We ran LDA on r2SCAN+rVV10 geometries on a free-standing (100) film of 6 cation layers cut from polar orthorhombic (Pca21) ZrO2 (polar axis c, at +1.5% biaxial strain, bare) (remark: not checked against measurements) and found that its parent-crystal energy at the film's strain, referenced to the bulk monoclinic P21/c phase at zero strain is 84.3 meV per cation. When a free-standing (100) film of 6 cation layers cut from antipolar orthorhombic (Pbca) HfO2 (indexed on a 10.0 × 5.2 × 5.0 Å cell, at +1.5% biaxial strain, bare) is calculated with one-shot HSE06 on r2SCAN+rVV10 orbitals and geometries (remark: not checked against measurements), the parent-crystal energy at the film's strain, referenced to the bulk monoclinic P21/c phase at zero strain is 77.6 meV per cation.